{"formula": "film of CaF2(111) (Fm-3m) on Y3TaO7(110) (C222_1)", "xc": "r²SCAN+rVV10 with HSE06 band edges", "hole barrier from CaF2 into Y3TaO7 [eV]": -2.93, "electron barrier from Y3TaO7 into CaF2 [eV]": 1.50}